monoclinic hafnium oxide [P2_1/c], hydrogen–oxygen defect pair (H_i–O_i), charge -1, C1 symmetry, atom: the defect's H, with 1 O and 2 Hf as neighbours by r2SCAN → Einstein wavenumber ν̃_E in the stiffest direction with the remaining atoms held fixed 3546 1/cm, second-highest vibrational wavenumber from the single-atom partial Hessian (all other atoms frozen) 1004 1/cm, single-atom vibrational frequency in the softest direction with all other atoms frozen 808 1/cm